Calculated properties

Crystal; Space group; Functional; Formation energy [eV per atom]
hexagonal Mo₄InGeC₂; No. 187; optPBE-vdW; -0.06